Calculated properties

Task: estimate the PBEsol result for tetragonal Y<sub>2</sub>Mn<sub>2</sub>ReNiSi<sub>4</sub> in I-4 (remark: doubtful).
Answer: electronic density of states near the Fermi level (within about 0.4 eV) 0.634 states/eV per atom, spin polarisation near the Fermi level 3.50 %, largest on-site spin moment 2.103 Bohr magnetons and E<sub>mix</sub> (ref. Y<sub>2</sub>Mn<sub>3</sub>NiSi<sub>4</sub> and Y<sub>2</sub>Re<sub>3</sub>NiSi<sub>4</sub>, both P-4m2) 4.920 meV atom⁻¹